First-principles data

interstitial O near the SiO2/4H-SiC interfaces on both polar faces, 2.2 Å into the 4H-SiC from interface 2, the C face, (000-1), of 4H-SiC against SiO2, bonded to 3 Si at charge +2, bonded to 1 C + 2 Si at charge -2; HSE06 hybrid DFT (remark: one site in one model; involves a charge that breaks a bond of the interface's own; this method missed its lab check); A_iso(C-13) at the site of maximum spin density, q = -1: 69.7 MHz
C on Si's site near the interface of Al2O3 on 4H-SiC(0001), 3.4 Å into the 4H-SiC from interface 1, the Si face, (0001), of 4H-SiC against Al2O3, at a site bonded to 4 C; HSE06 hybrid DFT (remark: one site in one model; this method missed its lab check); A_iso(C-13) at the site of maximum spin density, q = +1: 85.5 MHz